DFT results

formula	space group	system	method	average DOS within approximately ±0.4 eV of the Fermi level [states/eV per atom]
La4Rh	I41/amd	-	hybrid DFT (HSE06)	0.937
Y4As3Te	Pmmm	neutral Te-site vacancy, periodic cell with 32 atoms	DFT-PBEsol	0.278